DFT results

second intermediate on the aqueous OH⁻ pathway for breaking the Si-Si bond of the Si(OH)3-Si(SiH3)3 silicon cluster, 3 further explicit waters, etchant at 1 mol/L, associative path; at this point: with the bond broken and a new group on the center / B3LYP-D4/C-PCM / d(Si–Si) for the bond to the leaving group: 4.031 Å
aqueous reaction SiF3-N(SiH3)2 + OH⁻ (Si–N scission, SiN_x cluster model), extra explicit waters: 4, etchant: 1 M, mechanism: associative, path: alternative to the lowest found / ωB97M-V/C-PCM//B3LYP-D4 (remark: this method missed its lab check; rough, as a constrained structure stands in for a saddle; ωB97M-V's Si-N barriers are far below those from measured etch rates) / largest free energy barrier at 25 °C measured from the reactants or any preceding minimum: 82.7 kJ mol⁻¹
adsorbate-free Pt (111) facet, surface Pt atom (bonded to 9 Pt, and to Mo of the adsorbate; 0.1 Å above the adsorbate-free surface's top heavy atom) beside the adsorbed product of the step MoOCl4 → MoOCl3* + Cl*, 0.94 nm⁻² coverage / r2SCAN+rVV10 (remark: the program warned about the relaxation's electronic state; the product may have lower forms) / shortest Pt–Pt bond length: 2.72 Å / longest Pt–Pt bond length: 2.85 Å / platinum–molybdenum bond distance to the adsorbate: 2.51 Å
monoclinic ZrO2 [P21/c], Nb on Zr's site next to Y on Zr's site, charge -1, spin 1/2, about C1 symmetry, nucleus: Zr with 7 O at 2.05 to 2.28 Å, 3.42 Å from the atom with the most spin / r2SCAN on HSE06 geometries / integrated spin magnetization in the atom's Voronoi volume: 0.011 electrons
magnesia, sodium–titanium defect pair (NaMg–TiMg), charge -1, spin 1, about C2v symmetry, nucleus: Na with 6 O at 2.21 to 2.23 Å, part of the defect, 2.96 Å from the atom with the most spin / DD-PBE0 on HSE06 geometries (remark: the isotropic part lacks core polarization) / isotropic part of the sodium-23 hyperfine tensor: -0.01 MHz / b(²³Na) [A∥ = a + 2b]: 0.77 MHz
bond-breaking step NH3* → NH2* + hydrogen adatom on iridium (111) with a preadsorbed CO density of 7.8 nm⁻², 1.03 nm² surface supercell / r2SCAN+rVV10//rev-vdW-DF2 (remark: not checked against measurements; the layer rearranges into a higher form than its reference, and a lower one may exist) / energy change of the surface reaction, each species adsorbed on its own: 0.36 eV
transition state for the protolysis reaction Ti(CH3)Cl3 + (CH3)3CNH2 → Ti((CH3)3CNH)(CH3)Cl2 + HCl in the gas phase, singlet pathway / ωB97X-D3(BJ) / distance between the Ti and Cl atoms of the bond being broken: 3.23 Å / Mayer bond order for the Ti-Cl bond being cleaved: 0.21 / distance between the H and N atoms of the bond being broken: 1.42 Å / Mayer bond order for the H-N bond being cleaved: 0.25 / Ti···N separation in the nascent bond: 1.94 Å / MBO of the forming Ti–N bond: 0.88
In2O3 with an amorphous structure, O atom (bonded to 4 In; 3.63 Å from the defect) at an O vacancy (charge +2; the missing O was bonded to 3 In; nearest metals In at 2.0 Å, In at 2.1 Å, In at 2.2 Å, In at 3.4 Å and In at 3.6 Å) / r2SCAN (remark: not checked against measurements; a learned potential made the glass; without the cell's charged background, about 0.2 eV higher per unit of positive charge; with the core hole its sign may differ) / ΔEB(O 1s, initial state) with respect to the pristine-film O average: -0.20 eV / initial-state O 1s core-level shift (CLS) from the same atom's binding energy in the pristine structure: -0.04 eV